Computed values

According to MACE-MPA-0 (machine-learned potential), orthorhombic Lu2PbO4 (#63) has a formation energy per atom of -3.00 eV per atom.
At the EAM (force field) level, Mo2Ag2Cu (I4mm) (remark: doubtful: it relaxed to a cell whose proportions differ from the given one's by over 8%) shows a shear modulus (VRH average) of 36.58 GPa, an E_VRH of 99.77 GPa, an elastic stiffness constant C11 of 192.2 GPa, an elastic stiffness constant C12 of 72.76 GPa, an elastic stiffness constant C13 of 107.6 GPa and an elastic stiffness constant C33 of 141.4 GPa.